Calculated properties

Ruddlesden-Popper phase Sr2TiO4, (001) film at -2% biaxial strain, space group I4/mmm, the ideal Ruddlesden-Popper cell's axes a ≤ b, single domain at 0 K and fixed strain / GGA-PBEsol (remark: the same calculation in r2SCAN+rVV10 missed its lab check) / orientationally averaged static dielectric constant: 39.7 / out-of-plane static κ: 23.2 / static εr (E ∥ a): 47.9 / static permittivity εb: 47.9 / static k value in the c direction: 23.2
tetragonal Hf0.5Zr0.5O2:Ce (P42/nmc, Ce at 12.5% of cations), clamped to the polar phase's (001) plane at -2% biaxial strain, in its own lowest orientation, one quasi-random Hf14Zr14Ce4O64 cell / GGA-PBEsol (remark: the same calculation in r2SCAN+rVV10 missed its lab check) / tr(ε^S)/3 (static, relative): 51.4 / static εr normal to the film (constant strain, C4 axis along the film normal): 22.3 / minimum principal static dielectric constant (clamped, constant strain): 22.3 / second-largest principal static permittivity at constant strain: 56.6 / largest principal static relative permittivity ε^S: 75.4
anatase-type TiO2 containing 2 oxygen vacancies and 2 Ti-site Zn for every 8 formula units, lowest arrangement found, stress-free, space group P21, the ideal anatase cell's axes a ≤ b, single domain at 0 K and fixed strain / LDA (remark: the same calculation in r2SCAN+rVV10 missed its lab check; the anatase cell is probably only metastable; the anatase cell is partly reconstructed) / orientationally averaged static dielectric constant: 24.9 / static εr (E ∥ a): 16.1 / static permittivity εb: 33.1 / static k value in the c direction: 25.3
monoclinic ZrO2 (P21/c) alloyed with Y and Ta at 6.25% and 6.25% of the metal sites, respectively, clamped to the polar phase's (001) plane at +2% biaxial strain, in its own lowest orientation, one quasi-random Zr28Y2Ta2O64 cell / LDA (remark: not checked against measurements) / tr(ε^S)/3 (static, relative): 19.6 / εzz(0) at fixed strain, z along the film normal, long and twofold axes perpendicular to z: 22.3 / mean electronic dielectric constant: 5.26 / minimum principal static dielectric constant (clamped, constant strain): 16.4 / second-largest principal static permittivity at constant strain: 20.0 / largest principal static relative permittivity ε^S: 22.4
anatase TiO2, (112) film at +3% biaxial strain, space group C2/c, the ideal anatase cell's axes a ≤ b, single domain at 0 K and fixed strain / GGA-PBEsol (remark: the same calculation in r2SCAN+rVV10 missed its lab check) / orientationally averaged static dielectric constant: 61.8 / out-of-plane static κ: 54.0 / static εr (E ∥ a): 76.4 / static permittivity εb: 76.4 / static k value in the c direction: 32.5
polar Pca2₁ orthorhombic ZrO2, (111) film at -3% biaxial strain / r2SCAN+rVV10 (remark: not checked against measurements) / tr(ε^S)/3 (static, relative): 23.7 / out-of-plane static relative permittivity of the film, strain-clamped: 25.4 / mean electronic dielectric constant: 5.08 / static dielectric constant along the long a axis at fixed strain: 19.9 / εb at fixed strain (static): 24.2 / static dielectric constant along the polar c axis at fixed strain: 27.1
vacancy-compensated Nd-doped HfO2 (monoclinic, P21/c) with 6.25% Nd on cation sites and 1.56% vacancies on O sites, clamped to the polar phase's (001) plane at +2% biaxial strain, in its own lowest orientation, one quasi-random Hf30Nd2O63 cell / GGA-PBEsol (remark: not checked against measurements) / tr(ε^S)/3 (static, relative): 18.6 / εzz(0) at fixed strain, z along the film normal, long and twofold axes perpendicular to z: 21.1 / mean electronic dielectric constant: 4.90 / minimum principal static dielectric constant (clamped, constant strain): 15.7 / second-largest principal static permittivity at constant strain: 18.8 / largest principal static relative permittivity ε^S: 21.2
(Gd, Nb)-codoped t-ZrO2 (P42/nmc) with dopants on 3.12% and 3.12% of cation sites, respectively, stress-free, one quasi-random Zr30GdNbO64 cell / GGA-PBEsol (remark: the same calculation in r2SCAN+rVV10 missed its lab check) / tr(ε^S)/3 (static, relative): 51.6 / minimum principal static dielectric constant (clamped, constant strain): 20.4 / second-largest principal static permittivity at constant strain: 63.9 / largest principal static relative permittivity ε^S: 70.3
rutile TiO2 with 1 Ti replaced by Sn in a supercell of 8 formula units, (101) film clamped to the lattice of SnO2, space group P1, the ideal rutile cell's axes, single domain at 0 K and fixed strain / GGA-PBEsol (remark: the same calculation in r2SCAN+rVV10 missed its lab check; for one orientation of the dopants; the cell is polar, so this may be a frozen ferroelectric's response; undoped rutile TiO2 comes out much too soft) / orientationally averaged static dielectric constant: 78.6 / out-of-plane static κ: 104 / static εr (E ∥ a): 59.8 / static permittivity εb: 56.2 / static k value in the c direction: 120
gadolinium–scandium co-doped tetragonal HfO2 (P42/nmc), on 6.25% and 6.25% of cation sites respectively, with 3.12% of O sites vacant as compensation, stress-free, one quasi-random Hf28Gd2Sc2O62 cell / r2SCAN+rVV10 (remark: this method missed its lab check; the tetragonal cell is distorted, and is tetragonal only on average) / tr(ε^S)/3 (static, relative): 25.5 / minimum principal static dielectric constant (clamped, constant strain): 21.6 / second-largest principal static permittivity at constant strain: 25.7 / largest principal static relative permittivity ε^S: 29.1
(Al, V)-codoped t-ZrO2 (P42/nmc) with dopants on 6.25% and 6.25% of cation sites, respectively, stress-free, one quasi-random Zr28Al2V2O64 cell / HSE06 (remark: the same calculation in r2SCAN+rVV10 missed its lab check; the tetragonal cell is distorted, and is tetragonal only on average) / tr(ε^S)/3 (static, relative): 31.2 / minimum principal static dielectric constant (clamped, constant strain): 20.2 / second-largest principal static permittivity at constant strain: 34.7 / largest principal static relative permittivity ε^S: 38.8
polar orthorhombic (Pca21) Hf0.5Zr0.5O2 with Sn on 6.25% of the cation sites, stress-free, one quasi-random Hf15Zr15Sn2O64 cell / r2SCAN+rVV10 / tr(ε^S)/3 (static, relative): 22.8 / static dielectric constant along the long a axis at fixed strain: 19.7 / εb at fixed strain (static): 24.3 / static dielectric constant along the polar c axis at fixed strain: 24.4
monoclinic (P21/c) Hf0.25Zr0.75O2 with Gd on 12.5% of the cation sites and compensating vacancies on 3.12% of the O sites, stress-free, one quasi-random Zr21Hf7Gd4O62 cell / LDA / tr(ε^S)/3 (static, relative): 18.7 / minimum principal static dielectric constant (clamped, constant strain): 16.1 / second-largest principal static permittivity at constant strain: 19.3 / largest principal static relative permittivity ε^S: 20.9
perovskite SrHfO3, (110) film at -2% biaxial strain, space group Pnma, pseudocubic axes a ≤ b, single domain at 0 K and fixed strain / LDA (remark: not checked against measurements) / orientationally averaged static dielectric constant: 24.2 / out-of-plane static κ: 27.7 / static εr (E ∥ a): 25.4 / static permittivity εb: 25.4 / static k value in the c direction: 22.0
ZrO2 in the tetragonal P42/nmc structure with Be replacing 3.12% of the cations, charge-balanced by vacancies on 1.56% of the O sites, clamped to the polar phase's (001) plane at 0% biaxial strain, in its own lowest orientation, one quasi-random Zr31BeO63 cell / r²SCAN (remark: the same calculation in r2SCAN+rVV10 missed its lab check; the tetragonal cell is distorted, and is tetragonal only on average) / tr(ε^S)/3 (static, relative): 33.7 / static εzz at fixed strain, z along the film normal and the fourfold axis normal to z: 41.4 / minimum principal static dielectric constant (clamped, constant strain): 18.4 / second-largest principal static permittivity at constant strain: 38.3 / largest principal static relative permittivity ε^S: 44.4
monoclinic (P21/c) Hf0.5Zr0.5O2 with Ba on 3.12% of the cation sites and compensating vacancies on 1.56% of the O sites, clamped to the polar phase's (111) plane at +2% biaxial strain, in its own lowest orientation, one quasi-random Zr16Hf15BaO63 cell / r²SCAN (remark: not checked against measurements) / tr(ε^S)/3 (static, relative): 20.3 / static εzz at fixed strain, z along the film normal, the long axis at about 55° and the twofold axis at about 55° to z, and z within the obtuse angle: 21.5 / mean electronic dielectric constant: 4.82 / minimum principal static dielectric constant (clamped, constant strain): 16.9 / second-largest principal static permittivity at constant strain: 21.8 / largest principal static relative permittivity ε^S: 22.3
(Y, P)-codoped t-HfO2 (P42/nmc) with dopants on 9.38% and 9.38% of cation sites, respectively, stress-free, one quasi-random Hf26Y3P3O64 cell / r2SCAN+rVV10 (remark: this method missed its lab check; the tetragonal cell is distorted, and is tetragonal only on average; the cell is held, and may deform if free) / tr(ε^S)/3 (static, relative): 32.6 / minimum principal static dielectric constant (clamped, constant strain): 23.9 / second-largest principal static permittivity at constant strain: 30.5 / largest principal static relative permittivity ε^S: 43.5
(110) SrTiO3/BaTiO3 perovskite SL, 1 and 3 cation planes in turn, stress-free, space group Pm, pseudocubic axes a ≤ b, single domain at 0 K and fixed strain / LDA (remark: the same calculation in r2SCAN+rVV10 missed its lab check; the cell is polar, so this may be a frozen ferroelectric's response; omits the quantum motion that keeps real SrTiO3 non-polar) / orientationally averaged static dielectric constant: 149 / static dielectric constant along the stacking direction: 141 / static εr (E ∥ a): 118 / static permittivity εb: 118 / static k value in the c direction: 210
vacancy-compensated Yb-doped ZrO2 (monoclinic, P21/c) with 6.25% Yb on cation sites and 1.56% vacancies on O sites, stress-free, one quasi-random Zr30Yb2O63 cell / GGA-PBEsol / tr(ε^S)/3 (static, relative): 20.2 / minimum principal static dielectric constant (clamped, constant strain): 16.8 / second-largest principal static permittivity at constant strain: 21.1 / largest principal static relative permittivity ε^S: 22.8
Y,Gd-codoped polar orthorhombic (Pca2_1) Hf0.5Zr0.5O2 with Y on 3.12% and Gd on 3.12% of the cation sites and compensating vacancies on 1.56% of the O sites, stress-free, one quasi-random Hf15Zr15YGdO63 cell / GGA-PBEsol / tr(ε^S)/3 (static, relative): 24.3 / static dielectric constant along the long a axis at fixed strain: 21.2 / εb at fixed strain (static): 26.0 / static dielectric constant along the polar c axis at fixed strain: 25.7
vacancy-compensated Sc-doped Hf0.5Zr0.5O2 (monoclinic, P21/c) with 12.5% Sc on cation sites and 3.12% vacancies on O sites, clamped to the polar phase's (001) plane at 0% biaxial strain, in its own lowest orientation, one quasi-random Hf14Zr14Sc4O62 cell / LDA (remark: not checked against measurements) / tr(ε^S)/3 (static, relative): 17.5 / static κ normal to the film at fixed strain, long axis out-of-plane, 2-fold axis in-plane: 15.4 / mean electronic dielectric constant: 5.05 / minimum principal static dielectric constant (clamped, constant strain): 15.1 / second-largest principal static permittivity at constant strain: 18.5 / largest principal static relative permittivity ε^S: 19.0
polar orthorhombic (Pca21) Hf0.5Zr0.5O2 with Sb on 12.5% of the cation sites and compensating vacancies on 3.12% of the O sites, stress-free, one quasi-random Hf14Zr14Sb4O62 cell / LDA / tr(ε^S)/3 (static, relative): 26.1 / static dielectric constant along the long a axis at fixed strain: 22.7 / εb at fixed strain (static): 27.5 / static dielectric constant along the polar c axis at fixed strain: 28.1
P21/c ZrO2 co-doped with 12.5% Al and 6.25% Si on the cation sublattice, charge-compensated by vacancies on 3.12% of O sites, stress-free, one quasi-random Zr26Al4Si2O62 cell / r²SCAN (remark: the monoclinic phase is strongly distorted; linear only in small fields) / tr(ε^S)/3 (static, relative): 19.1 / minimum principal static dielectric constant (clamped, constant strain): 16.5 / second-largest principal static permittivity at constant strain: 19.5 / largest principal static relative permittivity ε^S: 21.3
polar orthorhombic (Pca21) ZrO2 with Nd on 12.5% of the cation sites and compensating vacancies on 3.12% of the O sites, stress-free, one quasi-random Zr28Nd4O62 cell / HSE06 (remark: the polar phase is strongly distorted) / tr(ε^S)/3 (static, relative): 29.6 / static dielectric constant along the long a axis at fixed strain: 22.7 / εb at fixed strain (static): 30.4 / static dielectric constant along the polar c axis at fixed strain: 35.8